Computed values

[G0W0@ωB97X-D3(BJ)//ωB97X-D3(BJ)] gaseous Cu(dmae)2, name: bis(2-dimethylaminoethoxo)copper (remark: not checked against measurements): EB of occupied level 37 (numbered from the HOMO, degenerate levels grouped) = 15.9 eV, EB of occupied level 38 (numbered from the HOMO, degenerate levels grouped) = 16.6 eV, EB of occupied level 39 (numbered from the HOMO, degenerate levels grouped) = 16.6 eV, EB of occupied level 40 (numbered from the HOMO, degenerate levels grouped) = 16.7 eV, EB of occupied level 41 (numbered from the HOMO, degenerate levels grouped) = 19.0 eV, EB of occupied level 42 (numbered from the HOMO, degenerate levels grouped) = 19.0 eV